First-principles data

compound, symmetry, system, theory, result
Cu2CoO4, "Fd-3m, #227", native oxygen interstitial, r²SCAN+U, O binding energy (one added atom) -1.68 eV; lattice volume expansion due to a single oxygen interstitial 9.2 Å³; M_tot(host cell + one O atom) − M_tot(host cell) 0.02 Bohr magnetons; magnitude of the volume change on inserting one O atom 9.19 Å³
ordered W0.5Mo0.5, "Fd-3m, #227", interstitial oxygen atom, DFT (r2SCAN), O binding energy (one added atom) -0.28 eV; lattice volume expansion due to a single oxygen interstitial 10.1 Å³; M_tot(host cell + one O atom) − M_tot(host cell) 0.00 Bohr magnetons
m-Co4Al13, "C2/m, #12", interstitial oxygen atom, DFT (r2SCAN), O binding energy (one added atom) 3.28 eV; lattice volume expansion due to a single oxygen interstitial 6.1 Å³; M_tot(host cell + one O atom) − M_tot(host cell) 0.00 Bohr magnetons
Zr5NbC5, "C2/m, #12", interstitial oxygen atom, DFT (r2SCAN), O binding energy (one added atom) 6.23 eV; lattice volume expansion due to a single oxygen interstitial -1.5 Å³; M_tot(host cell + one O atom) − M_tot(host cell) 0.00 Bohr magnetons
Zr5N6, C2/m, interstitial O, DFT (r2SCAN), O binding energy (one added atom) 1.17 eV; lattice volume expansion due to a single oxygen interstitial 13.0 Å³; M_tot(host cell + one O atom) − M_tot(host cell) 0.00 Bohr magnetons
Sc3HfN4, "Cmmm, #65", interstitial oxygen atom, DFT (r2SCAN), O binding energy (one added atom) 0.13 eV; lattice volume expansion due to a single oxygen interstitial 13.3 Å³; M_tot(host cell + one O atom) − M_tot(host cell) 0.00 Bohr magnetons
LaIrO3, "Pnma, #62", native oxygen interstitial, DFT (r2SCAN), O binding energy (one added atom) -1.31 eV; lattice volume expansion due to a single oxygen interstitial 10.8 Å³; M_tot(host cell + one O atom) − M_tot(host cell) 0.00 Bohr magnetons
MgCu5, "R32, #155", interstitial oxygen atom, MS2, O binding energy (one added atom) 0.83 eV; lattice volume expansion due to a single oxygen interstitial 10.6 Å³; M_tot(host cell + one O atom) − M_tot(host cell) 0.00 Bohr magnetons